Simulation summary

DFT (r2SCAN) predicts that Hg(HF)(AsF6)2 (space group P21/c, #14) has a magnetic moment of 0.00 μB per atom.
BEEF-vdW predicts that Tb2ThNi2 (space group C2/m, #12) (remark: 4f moments left out) has a magnetic moment of 0.00 μB per atom.
DFT (PBE) predicts that BaPd (space group Pm-3m) has a magnetic moment of 0.00 μB per atom.
r²SCAN+rVV10 predicts that KNdTe4 (space group P4/nbm, #125) (remark: 4f moments left out) has a magnetic moment of 0.00 μB per atom.
DFT (PBEsol) predicts that LaMg3P3 (space group P63/mmc, #194) has a magnetic moment of 0.00 μB per atom.
DFT (r2SCAN) gives Li2PdH6 (space group Fm-3m, #225) a magnetic moment of 0.00 μB per atom.
HSE06+D3 predicts that SrGa2Se4 (space group Cccm) has a magnetic moment of 0.00 μB per atom.
DFT (r2SCAN) predicts that half-Heusler YNiSb has a magnetic moment of 0.00 μB per atom.
DFT (r2SCAN) gives ReRh2Pt (space group P4/mmm, #123) a magnetic moment of 0.00 μB per atom.
DFT (r2SCAN) predicts that CaH2P2O7 (space group C2/c, #15) has a magnetic moment of 0.00 μB per atom.
DFT (r2SCAN) gives half-Heusler TiIrSn a magnetic moment of 0.32 μB per atom.
r²SCAN+rVV10 gives CsBaBr3 (space group Pnma, #62) a magnetic moment of 0.00 μB per atom.
DFT (r2SCAN) gives Ba3Ir2Ga2 (space group C2/m, #12) a magnetic moment of 0.00 μB per atom.
DFT (r2SCAN) predicts that ScNi4Cu (space group P-6m2, #187) has a magnetic moment of 0.20 μB per atom.
DFT (r2SCAN) gives Cs2Li3InO4 (space group P42/nnm) a magnetic moment of 0.00 μB per atom.
r²SCAN+rVV10 predicts that PaIn3 (space group Pm-3m) has a magnetic moment of 0.00 μB per atom.
DFT (r2SCAN) predicts that CsScO2 (space group P21/m, #11) has a magnetic moment of 0.00 μB per atom.
DFT (r2SCAN) predicts that GdRu2 (space group P63/mmc, #194) has a magnetic moment of 2.08 μB per atom. Measurements on GdRu2 (P63/mmc) find a saturation moment per atom of 2.12 μB (C14).
DFT (r2SCAN) gives zircon-type NdPO4 (remark: 4f moments left out) a magnetic moment of 0.00 μB per atom.
DFT (r2SCAN) predicts that ThNi2Si2 (space group I4/mmm, #139) has a magnetic moment of 0.00 μB per atom.
r²SCAN+rVV10 predicts that ordered GeTe0.5Se0.5S (space group C2, #5) has a magnetic moment of 0.00 μB per atom.
DFT (r2SCAN) gives FeBe4Al (space group F-43m, #216) a magnetic moment of 0.00 μB per atom.
DFT (r2SCAN) gives thiospinel CuZr2S4 a magnetic moment of 0.00 μB per atom.
DFT (PBE) gives BaAu (space group Pm-3m, #221) a magnetic moment of 0.00 μB per atom.